First-principles data

We ran harmonic transition-state theory on r2SCAN+rVV10//rev-vdW-DF2 on the reaction Ru(cod)(CO)3* → Ru(cod)(CO)2* + CO* on Ru(0001) precovered with 1.3 cod per nm² (1.59 nm² cell, cod: 1,5-cyclooctadiene) (remark: the same calculation in rev-vdW-DF2 missed its lab check on clean surfaces' barriers; an adsorbed state may be short-lived; no saddle, as the path falls straight to the products; may be too fast, as any rise to the separated fragments isn't counted) and found that its log10 of the forward rate coefficient in s⁻¹ at 200 °C is 12.7, its log10 of the forward rate coefficient in s⁻¹ at 300 °C is 12.7 and its log10 of the forward rate coefficient in s⁻¹ at 400 °C is 12.8. When the elementary step CH3CHCH* → CH3CCH* + H* on the Al/Cu-terminated θ-CuAl2(101) surface is calculated with harmonic transition-state theory on r2SCAN+rVV10//rev-vdW-DF2 (remark: the same calculation in rev-vdW-DF2 missed its lab check on barriers), the log10 of the forward rate coefficient in s⁻¹ at 200 °C is 1.2, the log10 of the forward rate coefficient in s⁻¹ at 300 °C is 3.2, the log10 of the forward rate coefficient in s⁻¹ at 400 °C is 4.6 and the log10 of the reverse rate coefficient in s⁻¹ per surface site at 300 °C, for unit coverages of the reacting species is 3.8.